CdSn$_{2}$SeTe$_{2}$ [No. 156], substitutional phosphorus impurity at the selenium site (P$_\text{Se}$), substituted fraction x = 1/4 by DFT (PBE) (remark: doubtful) -> density of states N(E) averaged over approximately E$_{F}$ ± 0.4 eV 0.250 states/eV per atom
GaSr$_{2}$SbO$_{6}$ [No. 87], (100) face, 5.5 Å slab by WC -> ionisation energy 4.98 eV
chalcopyrite MgSiN2 [I-42d], (110) surface, 9.8 Å film by DFT (PBE) -> calculated band-gap energy 2.68 eV; vs measured: bulk MgSiN2 (Pna21): band gap = 5.6 eV (X-ray emission and absorption)
ZnMgO$_{2}$ [No. 160], (11-20) face, 6.5 Å slab by HSEsol -> EA 3.27 eV
Ti$_{5}$SiN$_{8}$ [No. 82], substitutional aluminum impurity at the titanium site (Al$_\text{Ti}$) (site 1 of 2), substituted fraction x = 1/10 by DFT (r2SCAN) -> net magnetic moment of the simulation cell (spin only) 0.952 μ_B, highest spin magnetic moment among all atomic sites 0.063 μ_B
zincblende cadmium oxide by r2SCANh -> calculated largest energy gap near the Fermi level 0.757 eV, calculated energy gap between occupied and unoccupied states 0.757 eV; vs measured: CdO (Fm-3m): optical gap = 2.1 eV (mostly optical gaps, may exceed electronic gap)
MoWSe$_{4}$ [No. 59], isolated sheet, number of layers: 1 by PET-OMat-S+D3(BJ) (machine-learned potential) -> cleavage energy 0.55 J/m^2
L11 CuNi, (11-20) face, 7.4 Å slab by optB86b-vdW -> work function Φ 4.65 eV
ZrTi3 [P63/mmc] by rev-vdW-DF2 -> density of states N(E) averaged over approximately E$_{F}$ ± 0.2 eV 1.145 states/eV per atom
In2PBr [Pmn21] by SCAN -> calculated largest energy gap near the Fermi level 0.308 eV, calculated energy gap between occupied and unoccupied states 0.308 eV
YCrO3 [Pnma] by DFT (PBEsol) (remark: not the ground state) -> E$_{form}$ -2.89 eV/atom
Ga$_{4}$B$_{2}$P$_{5}$Sb [No. 156], substitutional zinc impurity at the gallium site (Zn$_\text{Ga}$) (site 2 of 4), substituted fraction x = 1/16 by DFT (PBE) -> density of states N(E) averaged over approximately E$_{F}$ ± 0.4 eV 0.078 states/eV per atom
RuNiSi2 [Pmn21], (010) surface, 16.4 Å film by MACE-MPA-0 (machine-learned potential) -> surface energy per unit area 2.39 J/m^2
WZ indium phosphide, (11-20) face, 8.4 Å slab by WC -> ionisation energy 5.42 eV; vs measured: InP (phase not stated): ionisation energy = 5.69 eV (photothreshold)
PtW [No. 123], (110) face, 11.6 Å slab by optB88-vdW -> density of states N(E) averaged over approximately E$_{F}$ ± 0.2 eV 0.884 states/eV per atom
Si$_{2}$CGe [No. 8], (010) face, 8.6 Å slab by DFT (PBE) -> EA 4.78 eV
Sn$_{2}$Ge$_{4}$Se$_{3}$Te$_{3}$ [No. 8] by SevenNet-l3i5 (machine-learned potential) -> V/N 27.7 Å3/atom
nickel monoaluminide, (110) surface slab, thickness ≈ 10 Å, Fe substituted for the outermost Al by RPBE -> net spin moment 0.73 Bohr magnetons per atom
WZ aluminum arsenide, (11-20) face, 12.0 Å slab by DFT (PBEsol) -> EA 3.93 eV; vs measured: AlAs (zincblende, F-43m): electron affinity = 3.5 eV (298 K)
pyrite-type palladium diselenide by DFT (r2SCAN) -> lattice constant a 6.237 Å, mass per unit volume 7.236 g/cm³, average nearest-neighbour interatomic distance 2.466 Å, mean bond length at the Se site for 4-fold coordination 2.561 Å; vs measured: PdSe2 (distorted pyrite-type orthorhombic, Pbca): density = 6.77 g/cm³
InAl3C3 [P-6m2], N substituting for C (4-fold site), 16.7% N by rSCAN -> density of states N(E) averaged over approximately E$_{F}$ ± 0.4 eV 0.207 states/eV per atom
MoW [No. 40] by DFT (PBEsol) -> V/N 15.7 Å3/atom
pilsenite (Bi$_{4}$Te$_{3}$), (11-20) face, 4.4 Å slab by DFT (PBEsol) -> surface energy per unit area 0.35 J/m^2
tantalum nitride, (11-20) surface slab, thickness ≈ 7 Å, W substituted for the outermost Ta by DFT (r2SCAN) -> density of states N(E) averaged over approximately E$_{F}$ ± 0.2 eV 0.464 states/eV per atom
In$_{5}$P$_{4}$As [No. 160], (11-20) face, 4.2 Å slab by AM05 -> ionisation energy 5.21 eV
GeSb$_{2}$Se$_{4}$ [No. 160], isolated sheet, number of layers: 1 by revTPSS (remark: doubtful) -> EA 4.76 eV
cubic STO, neutral oxygen vacancy (V$_\text{O}$), 40-atom supercell, elemental reference states by DFT (PBE) -> defect formation energy 5.19 eV
BiSb$_{3}$Se$_{3}$Te$_{3}$ [No. 8], substitutional arsenic impurity at the selenium site (As$_\text{Se}$) (next to 3 Bi and 3 Sb), substituted fraction x = 1/9 by PBE+D3 -> calculated energy gap between occupied and unoccupied states 0.000 eV
Zn$_{5}$Mg$_{3}$O$_{8}$ [No. 8], neutral magnesium antisite on the zinc site (Mg$_\text{Zn}$) (site 1 of 4), supercell of 32 atoms by hybrid DFT (HSE06) -> calculated largest energy gap near the Fermi level 3.507 eV, calculated energy gap between occupied and unoccupied states 3.507 eV
CuNiCo [No. 44], (010) face, 5.3 Å slab by DFT (PBE) -> density of states N(E) averaged over approximately E$_{F}$ ± 0.2 eV 1.247 states/eV per atom, spin polarization near E$_{F}$ -74.12 %, highest spin magnetic moment among all atomic sites 1.841 μ_B
VSi$_{3}$C$_{4}$ [No. 156], substitutional nitrogen impurity at the carbon site (N$_\text{C}$) (site 4 of 4), substituted fraction x = 1/16 by DFT (r2SCAN) (remark: doubtful: it includes the strain energy of another functional's geometry) -> energy of substitution -1.13 eV
MoSeTe [No. 62], isolated sheet, 3L by r2SCAN+rVV10 -> work function Φ 4.73 eV